HSE gives Sr6RhGa2(10-10) surface in P-62m, hexagonal (7.6 Å film) a work function φ of 2.52 eV. GGA-PBEsol gives Rb2CoO3 in Cmce, orthorhombic (remark: not the ground state) a net magnetization of 0.21 μ_B/atom. rev-vdW-DF2 predicts that LaNbMnGe2 in I-4m2, tetragonal has a D(E) averaged from about 0.2 eV below to about 0.2 eV above E_F of 0.696 states/eV per atom, a spin polarization near the Fermi level of 27.98 % and a highest spin moment of any atom of 2.468 μB. rVV10 predicts that the point defect Li_Ga in Mg6ZnGa in I4/mmm, tetragonal (1 in 5) has a D(E) averaged from about 0.4 eV below to about 0.4 eV above E_F of 0.376 states/eV per atom. HSE12s gives a neutral Pd vacancy (next to 12 Pd) in FePd7 in Fm-3m (32-atom cell) a D(E) averaged from about 0.4 eV below to about 0.4 eV above E_F of 0.442 states/eV per atom, a spin polarization near the Fermi level of -63.08 %, a total spin moment per cell of 24.37 μB and a highest spin moment of any atom of 4.014 μB. r²SCAN predicts that P substituting for Se (site 2 of 2) in a sheet of Pt2SSe3 (1 in 12) (remark: doubtful) has a work function φ of 5.53 eV. GGA-PBEsol gives the point defect V_Y[0] (site 3 of 3) in ordered Y3Sc0.5Al0.5N4 in R-3m, rhombohedral (48-atom cell, from the pure elements) (remark: doubtful) an E_form of 8.56 eV. r²SCAN+SOC predicts that UWC2 in Pnma has a D(E) averaged from about 0.4 eV below to about 0.4 eV above E_F of 0.911 states/eV per atom.